First-principles data

According to GGA-PBEsol, neutral Ti_V (site 4 of 4) in Ge1 Si5 Ti2 V8 in #1 (32-atom cell, chemical potentials of the pure elements) (remark: doubtful: it relaxed to a cell whose proportions differ from the given one's by over 8%) has a formation energy E_f of -0.27 eV. According to GGA-PBEsol, neutral Y_W in O7 W1 Y3 in #20 (44-atom cell, chemical potentials of the pure elements) has a formation energy E_f of -5.06 eV. According to r²SCAN, a neutral In vacancy (site 2 of 4) in In6N2P3As in Cm (36-atom cell, from the pure elements) has a formation energy E_f of 2.92 eV. According to r2SCAN+rVV10, neutral v_V (next to 2 Al and 6 V) in Al1 V7 in #65 (32-site supercell, μ_Al at the Al-rich limit) has a formation energy E_f of 2.84 eV.